Calculated properties

formula, system, theory, remark, intrinsic Ec from the steepest slope of the path (forward) [MV/cm], "intrinsic switching field from the maximum slope of the energy path, backward [MV/cm]"
polar orthorhombic ZrO2 (space group Pca2₁), "(001) film at -2% biaxial strain, uniform polarization reversal through the tetragonal structure", r²SCAN, the same calculation in r2SCAN+rVV10 missed its lab check; real films switch at far lower fields, 11.7, 11.7
"polar orthorhombic (Pca21) ZrO2 with Y on 6.25% of the cation sites and compensating vacancies on 1.56% of the O sites, with the dopants filling adjacent cation planes in turn, normal to the polar phase's b axis", "stress-free, Zr30Y2O63 cell, uniform polarization reversal with oxygen crossing the cation planes, through Pbcm", PBEsol, the same calculation in r2SCAN+rVV10 missed its lab check; real films switch at far lower fields, 15.5, 15.4
Ca/Si co-substituted wurtzite AlN with cation-site fractions of 4.17% Ca and 4.17% Si, "stress-free, one quasi-random Al44Ca2Si2N48 cell, uniform polarization reversal through the layered hexagonal structure", PBEsol, the same calculation in r2SCAN+rVV10 missed its lab check; real films switch at far lower fields, 28.7, 29.0
Mg/Ti co-substituted wurtzite GaN with cation-site fractions of 4.17% Mg and 4.17% Ti, "stress-free, one quasi-random Ga44Mg2Ti2N48 cell, uniform polarization reversal through the layered hexagonal structure", LDA, the same calculation in r2SCAN+rVV10 missed its lab check; real films switch at far lower fields, 37.5, 36.9
"polar orthorhombic (Pca21) HfO2 with Sc on 6.25% of the cation sites, compensating vacancies on 1.56% of the O sites and uncompensated vacancies on 1.56% of the O sites", "stress-free, one quasi-random Hf30Sc2O62 cell, uniform polarization reversal through the tetragonal structure", r2SCAN+rVV10, this method missed its lab check; real films switch at far lower fields, 16.6, 14.6
Pca2₁ ZrO2 with 3.12% Ta on cation sites and 1.56% N on anion sites, "stress-free, one quasi-random Zr31TaO63N cell, uniform polarization reversal with oxygen crossing the cation planes, through Pbcm", r2SCAN+rVV10, this method missed its lab check; real films switch at far lower fields, 13.9, 13.6
V-substituted orthorhombic Pca2_1 Hf0.5Zr0.5O2 (V on 12.5% of cation sites) compensated by vacancies on 3.12% of cation sites, "stress-free, one quasi-random Zr14Hf13V4O64 cell, uniform polarization reversal with oxygen crossing the cation planes, through Pbcm", PBEsol, the same calculation in r2SCAN+rVV10 missed its lab check; real films switch at far lower fields, 15.3, 27.0
polar orthorhombic (Pca21) ZrO2 with Gd on 6.25% of the cation sites and F on 3.12% of the anion sites, "stress-free, one quasi-random Zr30Gd2O62F2 cell, uniform polarization reversal with the polar and spacer layers swapping roles", LDA, the same calculation in r2SCAN+rVV10 missed its lab check; real films switch at far lower fields, 8.7, 5.3
Mg/Hf co-substituted wurtzite AlN with cation-site fractions of 8.33% Mg and 8.33% Hf, "stress-free, one quasi-random Al40Mg4Hf4N48 cell, uniform polarization reversal through the layered hexagonal structure", PBEsol, the same calculation in r2SCAN+rVV10 missed its lab check; real films switch at far lower fields, 18.1, 17.0
HfO2 (polar orthorhombic Pca2₁) doped with Sr on 3.12% of the cation sublattice and charge-balanced by vacancies on 1.56% of O sites, "(001) film at +1% biaxial strain, one quasi-random Hf31SrO63 cell, uniform polarization reversal with the polar and spacer layers swapping roles", r2SCAN+rVV10, this method missed its lab check; real films switch at far lower fields, 19.0, 13.4
HfO2 (polar orthorhombic Pca2₁) doped with Al on 6.25% of the cation sublattice and charge-balanced by vacancies on 1.56% of O sites, "(111) film at -2% biaxial strain, one quasi-random Hf30Al2O63 cell, uniform polarization reversal with oxygen crossing the cation planes, through Pbcm", LDA, the same calculation in r2SCAN+rVV10 missed its lab check; the polar phase is strongly distorted; real films switch at far lower fields, 18.2, 15.2
Li/Zr co-substituted wurtzite GaN with cation-site fractions of 2.08% Li and 4.17% Zr, "stress-free, one quasi-random Ga45Zr2LiN48 cell, uniform polarization reversal through the layered hexagonal structure", LDA, the same calculation in r2SCAN+rVV10 missed its lab check; real films switch at far lower fields, 34.8, 34.6
Zn/Zr co-substituted wurtzite GaN with cation-site fractions of 12.5% Zn and 12.5% Zr, "stress-free, one quasi-random Ga36Zn6Zr6N48 cell, uniform polarization reversal through the layered hexagonal structure", PBEsol, the same calculation in r2SCAN+rVV10 missed its lab check; real films switch at far lower fields, 24.1, 25.6
wurtzite-structure Al0.67Sc0.33N with 16.7% of its cation sites occupied by La, "(0001) film at 0% biaxial strain, one quasi-random Al24Sc16La8N48 cell, uniform polarization reversal through the layered hexagonal structure", LDA, the same calculation in r2SCAN+rVV10 missed its lab check; real films switch at far lower fields, 23.1, 30.1
HfO2 (polar orthorhombic Pca2₁) doped with Ca on 3.12% of the cation sublattice and charge-balanced by vacancies on 1.56% of O sites, "(111) film at -3% biaxial strain, one quasi-random Hf31CaO63 cell, uniform polarization reversal through the tetragonal structure", r2SCAN+rVV10, "this method missed its lab check; the tetragonal structure is no minimum here, so the path may pass by others; real films switch at far lower fields", 13.5, 13.3
polar orthorhombic (Pca21) ZrO2 with Gd on 3.12% of the cation sites and Nb on 3.12% of the cation sites, "stress-free, one quasi-random Zr30GdNbO64 cell, uniform polarization reversal through the tetragonal structure", r²SCAN, the same calculation in r2SCAN+rVV10 missed its lab check; real films switch at far lower fields, 9.2, 9.2
wurtzite-structure ZnO with 16.7% of its cation sites occupied by Mg, "(0001) film at 0% biaxial strain, one quasi-random Zn40Mg8O48 cell, uniform polarization reversal through the layered hexagonal structure", PBEsol, the same calculation in r2SCAN+rVV10 missed its lab check; real films switch at far lower fields, 25.5, 25.5
wurtzite GaN with B on 8.33% of the cation sites, "(0001) film at -2% biaxial strain, one quasi-random Ga44B4N48 cell, uniform polarization reversal through the layered hexagonal structure", r²SCAN, the same calculation in r2SCAN+rVV10 missed its lab check; real films switch at far lower fields, 47.7, 48.3
polar orthorhombic (Pca21) ZrO2 with Sr on 3.12% of the cation sites and compensating vacancies on 1.56% of the O sites, "(111) film at +3% biaxial strain, one quasi-random Zr31SrO63 cell, uniform polarization reversal with oxygen crossing the cation planes, through Pbcm", r2SCAN+rVV10, this method missed its lab check; real films switch at far lower fields, 15.1, 14.5
ZrO2 (polar orthorhombic Pca2₁) doped with La on 6.25% of the cation sublattice and charge-balanced by vacancies on 1.56% of O sites, "stress-free, one quasi-random Zr30La2O63 cell, uniform polarization reversal with the polar and spacer layers swapping roles", PBEsol, the same calculation in r2SCAN+rVV10 missed its lab check; real films switch at far lower fields, 7.8, 2.6
"Hf0.5Zr0.5O2:Ge (Pca2₁, Ge on 18.8% of cation sites)", "stress-free, one quasi-random Hf13Zr13Ge6O64 cell, uniform polarization reversal with oxygen crossing the cation planes, through Pbcm", LDA, the same calculation in r2SCAN+rVV10 missed its lab check; the polar phase is strongly distorted; real films switch at far lower fields, 20.8, 18.1
polar orthorhombic (Pca21) HfO2, "(001) film at +2% biaxial strain, uniform polarization reversal through the tetragonal structure", r²SCAN, "the same calculation in r2SCAN+rVV10 missed its lab check; the tetragonal structure is no minimum here, so the path may pass by others; real films switch at far lower fields", 17.0, 16.8
polar orthorhombic (Pca21) HfO2 with La on 3.12% of the cation sites and F on 1.56% of the anion sites, "stress-free, one quasi-random Hf31LaO63F cell, uniform polarization reversal through the tetragonal structure", r²SCAN, the same calculation in r2SCAN+rVV10 missed its lab check; the tetragonal structure is distorted; real films switch at far lower fields, 19.7, 19.0
polar orthorhombic (Pca21) HfO2 with Lu on 6.25% of the cation sites and Nb on 6.25% of the cation sites, "stress-free, one quasi-random Hf28Lu2Nb2O64 cell, uniform polarization reversal with the polar and spacer layers swapping roles", PBEsol, the same calculation in r2SCAN+rVV10 missed its lab check; another path to the same state is lower; real films switch at far lower fields, 14.8, 14.7